compound & symmetry & functional & result \\
\hline
gadolinium lutetium cobalt oxide GdLuCo$_2$O$_6$ & #26 & r2SCAN & magnetic moment per atom 0.70 μ_B/atom \\
Bi$_2$FNO & #62 & r2SCAN+D4 & magnetic moment per atom 0.00 μ_B/atom \\
cesium lithium copper selenide CsLi$_2$CuSe$_3$ & #131 & the learned potential PET-MAD, at its own relaxed structure and not DFT's & MLIP equilibrium volume V$_0$ 24.48 Å³ per atom; ML-potential formation energy at its own relaxed geometry -0.923 eV per atom; ML-predicted energy above hull at the ML-relaxed geometry 113 meV/atom \\
Tl5YS4 & R3m & r2SCAN+rVV10 & density ρ 7.28 g/cm^3; cohesive energy E$_c$ 3.74 eV per atom; electronic density of states at the Fermi level N(E$_F$) 0.113 per eV per atom \\
ClCrS & #62 & PBE & volume per atom 20.4 Å³ per atom \\
cesium thorium oxide Cs$_2$ThO$_3$ & #12 & HSE06 & calculated energy band gap 4.38 eV \\
Tm-Mn-Sn compound TmMn$_6$Sn$_6$ & #191 & r2SCAN & volume per atom 19.1 Å³ per atom \\
AsCd$_4$Se$_4$Tl & #44 & r2SCAN+rVV10 & volume per atom 28.8 Å³ per atom \\